DFT results

Q: What does RPBE//r2SCAN+rVV10 give for the reaction 1/2 Br2(g) → Br(surface) on initially clean ZrN(100) after adsorption of 4.8 Br atoms per nm² (0.84 nm² cell) (remark: not checked against measurements)?
A: The cumulative average reaction energy up to this coverage, starting from zero is -2.26 eV and the incremental reaction energy, averaged from 2.4 per nm² up to this coverage is -2.06 eV.

Task: estimate the RPBE//r2SCAN+rVV10 result for the reaction O(surface) + 2 HBr(g) → 2 Br(surface) + H2O(g) on initially bare (110) surface of rutile SnO2 after exchanging 3.1 oxygen atoms per square nanometer for 2 bromine atoms apiece (1.29 nm² cell) (remark: not checked against measurements; sensitive to the slab's thickness).
Answer: cumulative average reaction energy up to this coverage, starting from zero -1.12 eV and incremental reaction energy, averaged from 2.3 per nm² up to this coverage -0.26 eV

Q: What does RPBE//r2SCAN+rVV10 give for the reaction 1/2 F2(g) → F(surface) on W(110), with half a layer of O in threefold hollows (2×1), after adsorbing 21.2 F per nm² (1.13 nm² cell) (remark: r2SCAN+rVV10 missed its lab check; a rebuilt layer, which a real surface needn't reach)?
A: The cumulative average reaction energy up to this coverage, starting from zero is -3.00 eV and the incremental reaction energy, averaged from 14.1 per nm² up to this coverage is -2.68 eV.

Task: estimate the rev-vdW-DF2//r2SCAN+rVV10 result for the reaction NH2(surface) + HBr(g) → Br(surface) + NH3(g) on β-Si3N4(10-10) (4.5 NH2/nm², 4.5 NH/nm²) after Br substitution of 0.8 NH2/nm² (1.32 nm² cell) (remark: not checked against measurements).
Answer: cumulative average reaction energy up to this coverage, starting from zero -0.21 eV

Q: What does RPBE//r2SCAN+rVV10 give for the reaction H2O(g) → O(surface) + H2(g) on clean Nb(110) surface after uptake of 4.3 O atoms/nm² (0.92 nm² cell) (remark: r2SCAN+rVV10 missed its lab check)?
A: The cumulative average reaction energy up to this coverage, starting from zero is -2.15 eV.

Task: estimate the r2SCAN+rVV10 result for the reaction Cl(surface) + 1/2 F2(g) → F(surface) + 1/2 Cl2(g) on Ge(100)-(2×1), with one Cl on each dimer atom, after replacing 0.8 Cl per nm² by F (1.28 nm² cell) (remark: this method missed its lab check on metals).
Answer: cumulative average reaction energy up to this coverage, starting from zero -1.51 eV

Task: estimate the r2SCAN+rVV10 result for the reaction I(g) → I(surface) on initially bare InP(110), after adsorbing 5.4 I per nm² (1.47 nm² cell) (remark: this method missed its lab check on metals; a rebuilt layer, which a real surface needn't reach).
Answer: cumulative average reaction energy up to this coverage, starting from zero -2.44 eV

Q: What does r2SCAN+rVV10 give for the reaction Br(g) → Br(surface) on clean Rh(111) surface after uptake of 16.1 Br atoms/nm² (0.75 nm² cell) (remark: this method missed its lab check; a rebuilt layer, which a real surface needn't reach; r2SCAN+rVV10's magnetism here may be an artefact)?
A: The cumulative average reaction energy up to this coverage, starting from zero is -2.42 eV.

Q: What does rev-vdW-DF2//r2SCAN+rVV10 give for the reaction F(g) → F(surface) on initially clean Si(111)-(2×2) adatom–rest-atom surface after adsorption of 15.6 F atoms per nm² (1.53 nm² cell) (remark: r2SCAN+rVV10 missed its lab check on metals; a rebuilt layer, which a real surface needn't reach)?
A: The cumulative average reaction energy up to this coverage, starting from zero is -5.39 eV.

Q: What does HSE06//r2SCAN+rVV10 give for the reaction H(surface) + 1/2 I2(g) → I(surface) + 1/2 H2(g) on 4H-SiC(0001) with a full H monolayer on the surface Si atoms, after 3.1 nm⁻² of the H have been replaced by I (0.98 nm² cell) (remark: r2SCAN+rVV10 missed its lab check on metals; on the hexagonally stacked one of this polytype's two terraces)?
A: The cumulative average reaction energy up to this coverage, starting from zero is -0.62 eV.

Q: What does HSE06//r2SCAN+rVV10 give for the reaction OH(surface) + HBr(g) → Br(surface) + H2O(g) on reconstructed hydroxylated tetragonal SrTiO3(001), SrO-terminated, with OH bridging two Sr and lattice OH, after replacing 0.8 OH per nm² by Br (1.21 nm² cell) (remark: not checked against measurements)?
A: The cumulative average reaction energy up to this coverage, starting from zero is -1.28 eV.

Q: What does RPBE//r2SCAN+rVV10 give for the reaction HCl(g) → Cl(surface) + 1/2 H2(g) on clean Au(100) surface after uptake of 5.9 Cl atoms/nm² (1.34 nm² cell) (remark: r2SCAN+rVV10 missed its lab check)?
A: The cumulative average reaction energy up to this coverage, starting from zero is 0.14 eV.

Q: What does RPBE//r2SCAN+rVV10 give for the reaction NH3(g) → N(surface) + 3/2 H2(g) on clean Ag(111) surface after uptake of 6.9 N atoms/nm² (0.86 nm² cell) (remark: r2SCAN+rVV10 missed its lab check; a rebuilt layer, which a real surface needn't reach)?
A: The cumulative average reaction energy up to this coverage, starting from zero is 3.77 eV.